DFT results

crystal & space group & system & functional & remark & result \\
\hline
tetragonal LaRuSn3 & #107 & - & HSE06 & - & density of states within about 0.2 eV of the Fermi level 0.328 states/eV per atom \\
tetragonal Pd2Ag2Al & #139 & (110) surface, 8.2-Å-thick slab & PBEsol & doubtful & density of states within about 0.2 eV of the Fermi level 0.266 states/eV per atom \\
PtNiAl3 & P3m1 & (11-20) surface, 8.2 Å film & r2SCAN+rVV10 & - & density of states within about 0.2 eV of the Fermi level 0.343 states/eV per atom \\
trigonal HfZrVS6 & #149 & 2D sheet, 2 monolayers & LDA & - & density of states within about 0.2 eV of the Fermi level 0.523 states/eV per atom; spin polarisation near the Fermi level 98.23 %; largest spin moment on one atom 0.939 μB \\
hexagonal Ga3Bi & #194 & (0001) surface, 6.9-Å-thick slab & r2SCAN-L & doubtful & density of states within about 0.2 eV of the Fermi level 0.496 states/eV per atom \\
orthorhombic CaAuAl2 & #63 & (001) surface, 3.5-Å-thick slab & PBEsol & - & density of states within about 0.2 eV of the Fermi level 0.842 states/eV per atom \\
VMo2 & I4/mmm & (001) surface, 4.6 Å film & rev-vdW-DF2 & - & density of states within about 0.2 eV of the Fermi level 1.980 states/eV per atom; spin polarisation near the Fermi level 11.18 %; largest spin moment on one atom 0.359 μB \\
orthorhombic Ta5Co & #65 & - & r²SCAN & - & density of states within about 0.2 eV of the Fermi level 0.863 states/eV per atom \\
orthorhombic Ta11Nb & #65 & (010) surface, 13.9-Å-thick slab & rev-vdW-DF2 & - & density of states within about 0.2 eV of the Fermi level 1.337 states/eV per atom \\
orthorhombic Fe2Pt3Al & #65 & (010) surface, 5.8-Å-thick slab & HISS & - & density of states within about 0.2 eV of the Fermi level 0.240 states/eV per atom; spin polarisation near the Fermi level -29.13 %; largest spin moment on one atom 3.550 μB \\
tetragonal YZrN2 & #123 & - & HSE06 & - & density of states within about 0.2 eV of the Fermi level 0.185 states/eV per atom; mean Fermi velocity 10.34 10⁵ m/s \\
Y2Pd2Cu3 & C2/m & (001) surface, 11.8 Å film & r²SCAN & - & density of states within about 0.2 eV of the Fermi level 0.611 states/eV per atom \\
Sc6ZnTe2 & P-62m & - & HISS & - & density of states within about 0.2 eV of the Fermi level 0.679 states/eV per atom \\
tetragonal Nb3Pd2 & #139 & (101) surface, 11.0-Å-thick slab & r2SCAN+SOC & - & density of states within about 0.2 eV of the Fermi level 0.920 states/eV per atom \\
tetragonal TiPtAu & #129 & (101) surface, 9.3-Å-thick slab & r²SCAN & - & density of states within about 0.2 eV of the Fermi level 0.640 states/eV per atom \\
NbIr & P4/mmm & (101) surface, 9.1 Å film & r2SCAN+SOC & doubtful: the cells may differ in a second way, such as a distortion that only some of them made, so their differences needn't come from the stated change & density of states within about 0.2 eV of the Fermi level 0.866 states/eV per atom \\
tetragonal ScRuNiSi2 & #119 & (100) surface, 5.8-Å-thick slab & HSE12s & - & density of states within about 0.2 eV of the Fermi level 0.477 states/eV per atom \\
ZrTiAg & I4mm & - & HSE12+SOC & - & density of states within about 0.2 eV of the Fermi level 0.321 states/eV per atom; mean Fermi velocity 5.458 10⁵ m/s \\
VPd3 & - & (111)-cut slab, slab thickness of about 11 Å & PBEsol & - & density of states within about 0.2 eV of the Fermi level 1.070 states/eV per atom; spin polarisation near the Fermi level 64.28 %; largest spin moment on one atom 1.567 μB \\
orthorhombic PtAg & #59 & (010) surface, 11.8-Å-thick slab & HSE06 & doubtful: the cells may differ in a second way, such as a distortion that only some of them made, so their differences needn't come from the stated change & density of states within about 0.2 eV of the Fermi level 0.368 states/eV per atom \\
Ge5Si3C2 & Imm2 & (100) surface, 3.6 Å film & PBEsol & - & density of states within about 0.2 eV of the Fermi level 0.194 states/eV per atom \\
rhombohedral Sc4Pt2CuZn & #166 & (11-20) surface, 4.6-Å-thick slab & HISS & - & density of states within about 0.2 eV of the Fermi level 0.602 states/eV per atom \\
tetragonal Sr4Mg3Ag & #123 & (110) surface, 8.6-Å-thick slab & LDA & - & density of states within about 0.2 eV of the Fermi level 0.848 states/eV per atom \\
hexagonal Ti4SnBiN2 & #187 & (11-20) surface, 8.0-Å-thick slab & r2SCAN+SOC & - & density of states within about 0.2 eV of the Fermi level 0.594 states/eV per atom \\